With transition-state theory on optB88-vdW//r²SCAN+rVV10, we obtain for the reaction HfCp(OMe)3 → Hf(OMe)3* + C5H5* (HfCp(OMe)3 = (cyclopentadienyl)trimethoxohafnium) at a full inhibitor layer of aniline (bound by aniline → C6H6N* + ½ H2; 5.4 per nm²), less one molecule per cell, on clean Cu(111) (10 Pa gas pressure, 1.48 nm² cell) (remark: not checked against measurements; from a constrained structure, not a true saddle; the top may be a constrained point on the way into the layer; with estimated vibrations) an Arrhenius parameter Ea for the rate constant from the adsorbed state at 250 °C of 1.97 eV, a base-10 logarithm of the unimolecular rate constant from the adsorbed state in s⁻¹ at 250 °C of -8.1, a base-10 logarithm of the reverse rate coefficient in s⁻¹ at 250 °C of 2.6 and a log10 of the forward rate per site in s⁻¹ at 250 °C, ignoring the reverse reaction of -16.4. Calculations on the reaction O-H* + InMe3 → O-InMe2* + CH4 (InMe3 = trimethylindium) at a full inhibitor layer of aniline (bound by aniline + OH* → C6H6N* + H2O; 4.2 per nm²), less one molecule per cell, on a-HfO₂ with a surface OH coverage of 6.7 per nm² (10 Pa gas pressure, 1.19 nm² cell) with transition-state theory on HSE06-D3(BJ)//r²SCAN+rVV10 (remark: not checked against measurements; one patch of a glass that a learned potential made; with estimated vibrations) yield an Arrhenius parameter Ea for the rate constant from the adsorbed state at 250 °C of 0.38 eV, a base-10 logarithm of the unimolecular rate constant from the adsorbed state in s⁻¹ at 250 °C of 6.0, a base-10 logarithm of the reverse rate coefficient in s⁻¹ at 250 °C of -6.2, an EA (Arrhenius) for volatile product desorption at 250 °C of 0.09 eV, a log10 of the first-order rate constant for desorption of the gaseous product in s⁻¹ at 250 °C of 12.0 and a log10 of the fraction of impinging molecules that react at 250 °C of -3.4. Calculations on the reaction O-H* + HfCl4 → O-HfCl3* + HCl at a full inhibitor layer of ethanol (bound by EtOH + OH* → C2H5O* + H2O; 5.6 per nm²), less one molecule per cell, on Cu₂O(100) with a bridging OH density of 5.6 nm⁻², as a model of the native oxide on Cu (10 Pa gas pressure, 1.43 nm² cell) with transition-state theory on optB88-vdW//r²SCAN+rVV10 (remark: not checked against measurements; with estimated vibrations) yield an Arrhenius parameter Ea for the rate constant from the adsorbed state at 250 °C of 0.81 eV, a base-10 logarithm of the reverse rate coefficient in s⁻¹ at 250 °C of 9.1 and a log10 of the fraction of impinging molecules that react at 250 °C of -3.5. With transition-state theory on rev-vdW-DF2//r²SCAN+rVV10, we obtain for the reaction HfCl4 → HfCl3* + Cl* at a full inhibitor layer of butanethiol (bound by BuSH → C4H9S* + H*; 3.6 per nm²), less one molecule per cell, on clean CoSi₂(111) terminated by a Si-Co-Si trilayer (10 Pa gas pressure, 1.10 nm² cell) (remark: not checked against measurements; from a constrained structure, not a true saddle; the top may be a constrained point on the way into the layer; with estimated vibrations) an Arrhenius parameter Ea for the rate constant from the adsorbed state at 250 °C of 0.36 eV, a base-10 logarithm of the unimolecular rate constant from the adsorbed state in s⁻¹ at 250 °C of 9.6, a base-10 logarithm of the reverse rate coefficient in s⁻¹ at 250 °C of 8.9 and a log10 of the forward rate per site in s⁻¹ at 250 °C, ignoring the reverse reaction of 1.6. Calculations on the reaction [C2H3O2]* + CoCp(CO)2 → [C2H3O2]Co(C5H5)(CO)* + CO (CoCp(CO)2 = dicarbonyl(cyclopentadienyl)cobalt) at a full inhibitor layer of acetic acid (bound by AcOH + OH* → C2H3O2* + H2O; 3.4 per nm²), less one molecule per cell, on a-SiO₂ with a surface OH coverage of 4.1 per nm² (10 Pa gas pressure, 1.45 nm² cell) with transition-state theory on rev-vdW-DF2//r²SCAN+rVV10 (remark: not checked against measurements; an unconfirmed saddle; one patch of a glass that a learned potential made; the slab has a lower form; with estimated vibrations) yield an Arrhenius parameter Ea for the rate constant from the adsorbed state at 250 °C of 1.91 eV, a base-10 logarithm of the unimolecular rate constant from the adsorbed state in s⁻¹ at 250 °C of -5.6, a base-10 logarithm of the reverse rate coefficient in s⁻¹ at 250 °C of 9.3 and a log10 of the fraction of impinging molecules that react at 250 °C of -18.0. Calculations on the reaction C5H7O2* + H2O → Hacac + OH* at a full inhibitor layer of acetylacetone (enol) (bound by Hacac → C5H7O2* + ½ H2; 2.7 per nm²) on clean Co(0001) (10 Pa gas pressure, 1.47 nm² cell) with transition-state theory on r²SCAN+rVV10 (remark: this method missed its lab check on layers' densities and losses; a higher saddle may lie on the way) yield an Arrhenius parameter Ea for the rate constant from the adsorbed state at 250 °C of 0.72 eV, a log10 of the pre-exponential factor for the reaction from the adsorbed state in s⁻¹ at 250 °C of 10.8, a base-10 logarithm of the unimolecular rate constant from the adsorbed state in s⁻¹ at 250 °C of 3.8, a base-10 logarithm of the reverse rate coefficient in s⁻¹ at 250 °C of 12.1 and a log10 of the fraction of impinging molecules that react at 250 °C of -7.7. With transition-state theory on r²SCAN+rVV10, we obtain for the reaction [C4H11O3Si]H* + Hf(NMe2)4 → [C4H11O3Si]Hf(NMe2)3* + HNMe2 (Hf(NMe2)4 = tetrakis(dimethylamido)hafnium) at a full inhibitor layer of butyltrihydroxysilane (bound by Si(nBu)(OH)3 → SiC4H11O3* + ½ H2; 5.4 per nm²) on clean W(110) (10 Pa gas pressure, 1.48 nm² cell) (remark: not checked against measurements; from a constrained structure, not a true saddle; with estimated vibrations) an Arrhenius parameter Ea for the rate constant from the adsorbed state at 250 °C of 3.66 eV, a log10 of the pre-exponential factor for the reaction from the adsorbed state in s⁻¹ at 250 °C of 8.5, a base-10 logarithm of the unimolecular rate constant from the adsorbed state in s⁻¹ at 250 °C of -26.7 and a log10 of the fraction of impinging molecules that react at 250 °C of -41.3. With transition-state theory on r²SCAN+rVV10, we obtain for the reaction [C4H11O3Si]H* + MoO2Cl2 → [C4H11O3Si]MoO2Cl* + HCl at a full inhibitor layer of butyltrihydroxysilane (bound by Si(nBu)(OH)3 → SiC4H11O3* + ½ H2; 5.2 per nm²) on bare Mo(110) (1.54 nm² cell, gas at 10 Pa) (remark: not checked against measurements; from a constrained structure, not a true saddle; the adsorbed precursor is ionized, so this holds only at about one per cell; the reference layer relaxed to a lower form; the top may be a constrained point on the way into the layer; with estimated vibrations) an Arrhenius parameter Ea for the rate constant from the adsorbed state at 400 °C of 1.39 eV, a log10 of the pre-exponential factor for the reaction from the adsorbed state in s⁻¹ at 400 °C of 11.8 and a base-10 logarithm of the unimolecular rate constant from the adsorbed state in s⁻¹ at 400 °C of 1.4. With transition-state theory on HSE06-D3(BJ)//r²SCAN+rVV10, we obtain for the reaction MoCl5 → MoCl3* + Cl* + Cl* (in which further bonds part too) on hydroxylated (0001) face of hexagonal wurtzite ZnO with OH in bridging positions at 5.6 groups per nm² (10 Pa gas pressure, 1.08 nm² cell) (remark: r2SCAN+rVV10 missed its lab check on sticking probabilities; a lower path may exist; includes a rearrangement of the surface; other bonds change too; the polar slab has an unscreened field) an Arrhenius parameter Ea for the rate constant from the adsorbed state at 250 °C of 0.57 eV and a base-10 logarithm of the unimolecular rate constant from the adsorbed state in s⁻¹ at 250 °C of 7.8. Calculations on the reaction Ru(tmm)(CO)3 → Ru(tmm)(CO)2* + CO* (Ru(tmm)(CO)3 = tricarbonyl(trimethylenemethane)ruthenium) at a full inhibitor layer of iodoethane (bound by EtI → C2H5* + I*; 1.7 per nm²) on clean (100)-oriented TiN surface (10 Pa gas pressure, 1.78 nm² cell) with transition-state theory on optB88-vdW//r²SCAN+rVV10 (remark: not checked against measurements; an unconfirmed saddle; its electronic state is in doubt; with estimated vibrations) yield an Arrhenius parameter Ea for the rate constant from the adsorbed state at 250 °C of 1.12 eV, a base-10 logarithm of the unimolecular rate constant from the adsorbed state in s⁻¹ at 250 °C of 2.3 and a log10 of the forward rate per site in s⁻¹ at 250 °C, ignoring the reverse reaction of 0.3. With transition-state theory on optB88-vdW//r²SCAN+rVV10, we obtain for the reaction MoCl5 → MoCl4* + Cl* at a full inhibitor layer of 3-hexyne (bound by hexyne → C6H10*; 0.6 per nm²) on disordered RuO2 layer on Ru(0001), with 3.8 OH per nm² (a model of ruthenium's native oxide) (1.57 nm² cell, gas at 10 Pa) (remark: not checked against measurements; from a constrained structure, not a true saddle; its electronic state is in doubt; one patch of a glass that a learned potential made; with estimated vibrations) an Arrhenius parameter Ea for the rate constant from the adsorbed state at 400 °C of 0.14 eV, a base-10 logarithm of the unimolecular rate constant from the adsorbed state in s⁻¹ at 400 °C of 12.1, a base-10 logarithm of the reverse rate coefficient in s⁻¹ at 400 °C of 12.1 and a log10 of the forward rate per site in s⁻¹ at 400 °C, ignoring the reverse reaction of 4.1. With transition-state theory on HSE06-D3(BJ)//r²SCAN+rVV10, we obtain for the reaction [C8H17O3P]H* + MoCl5 → [C8H17O3P]MoCl4* + HCl at a full inhibitor layer of octylphosphonic acid (bound by OctPO3H2 → OctPO3H2*; 4.5 per nm²), less one molecule per cell, on a-Al₂O₃ with a surface OH coverage of 7.2 per nm² (10 Pa gas pressure, 1.11 nm² cell) (remark: not checked against measurements; from a constrained structure, not a true saddle; one patch of a glass that a learned potential made; the products lie above the transition state; the reference layer relaxed to a lower form; the slab has a lower form; with estimated vibrations) an Arrhenius parameter Ea for the rate constant from the adsorbed state at 400 °C of 0.34 eV, a base-10 logarithm of the unimolecular rate constant from the adsorbed state in s⁻¹ at 400 °C of 7.8 and a log10 of the fraction of impinging molecules that react at 400 °C of -1.6. With transition-state theory on optB88-vdW//r²SCAN+rVV10, we obtain for the reaction RuO4 → RuO3* + O* at a full inhibitor layer of octylphosphonic acid (bound by OctPO3H2 → PC8H18O3* + ½ H2; 5.7 per nm²), less one molecule per cell, on clean Ru(0001) (10 Pa gas pressure, 1.57 nm² cell) (remark: not checked against measurements; a structure isn't fully relaxed; from a constrained structure, not a true saddle; other bonds change too; the adsorbed precursor is ionized, so this holds only at about one per cell; the reference layer relaxed to a lower form; the top may be a constrained point on the way into the layer; with estimated vibrations) an Arrhenius parameter Ea for the rate constant from the adsorbed state at 250 °C of 0.48 eV and a base-10 logarithm of the unimolecular rate constant from the adsorbed state in s⁻¹ at 250 °C of 7.4. With transition-state theory on r²SCAN+rVV10, we obtain for the reaction SiMe2(NMe2)2 → SiMe2(NMe2)* + NMe2* (SiMe2(NMe2)2 = bis(dimethylamino)dimethylsilane) on uncovered cubic TaN(100) in a distorted form (10 Pa gas pressure, 1.54 nm² cell) (remark: this method missed its lab check on sticking probabilities; a structure isn't fully relaxed; the ideal slab's distortion is peculiar to this cell) an Arrhenius parameter Ea for the rate constant from the adsorbed state at 250 °C of 0.07 eV, a log10 of the pre-exponential factor for the reaction from the adsorbed state in s⁻¹ at 250 °C of 13.3, a base-10 logarithm of the unimolecular rate constant from the adsorbed state in s⁻¹ at 250 °C of 12.6, a base-10 logarithm of the reverse rate coefficient in s⁻¹ at 250 °C of 11.4 and a log10 of the forward rate per site in s⁻¹ at 250 °C, ignoring the reverse reaction of 4.3. With transition-state theory on r²SCAN+rVV10, we obtain for the reaction C4H10O3P* + H2O → BuPO3H2 + OH* at a full inhibitor layer of butylphosphonic acid (bound by BuPO3H2 + OH* → PC4H10O3* + H2O; 1.4 per nm²) on amorphous WO₃ with 4.1 OH/nm² (model of the native oxide on W) (10 Pa gas pressure, 1.46 nm² cell) (remark: this method missed its lab check on layers' densities and losses; an approximate top, which may be no true saddle; an unconfirmed saddle; one patch of a glass that a learned potential made; with estimated vibrations) an Arrhenius parameter Ea for the rate constant from the adsorbed state at 250 °C of 1.98 eV, a log10 of the pre-exponential factor for the reaction from the adsorbed state in s⁻¹ at 250 °C of 15.2, a base-10 logarithm of the unimolecular rate constant from the adsorbed state in s⁻¹ at 250 °C of -3.9, a base-10 logarithm of the reverse rate coefficient in s⁻¹ at 250 °C of 0.6 and a log10 of the fraction of impinging molecules that react at 250 °C of -14.9. Calculations on the reaction Ru(Et-chd)* + H2 → Ru(H2)* + Et-chd (with the co-reactant's H-H bond parted) on amorphous Ta2O5 with 4.7 OH per nm², carrying the product of Ru(PhEt)(Et-chd) → RuC8H12* + C8H10* (and then C8H10 leaves to the gas) (10 Pa gas pressure, 1.27 nm² cell) with transition-state theory on HSE06-D3(BJ)//r²SCAN+rVV10 (remark: not checked against measurements; a barrierless path may exist; a higher saddle may lie on the way; a lower path may exist; includes a rearrangement of the surface; one patch of a glass that a learned potential made; the precursor's own reaction is doubtful; the slab has a lower form) yield an Arrhenius parameter Ea for the rate constant from the adsorbed state at 250 °C of 1.31 eV and a base-10 logarithm of the unimolecular rate constant from the adsorbed state in s⁻¹ at 250 °C of 0.7.